| compound | symmetry | theory | remark | heat of formation [eV/atom] |
|---|---|---|---|---|
| cubic HfV3 | #225 | PET-MAD-S 1.6 (machine-learned potential) | - | 0.19 |
| AgPdSn | Imm2 | PET-OMat-S (machine-learned potential) | - | -0.26 |
| CuIn3P2Te2 | P-4m2 | BLYP | doubtful: it includes the strain energy of another functional's geometry | -0.27 |
| tetragonal ScNbO4 (scandium niobate) | #88 | GGA-PBEsol | - | -3.17 |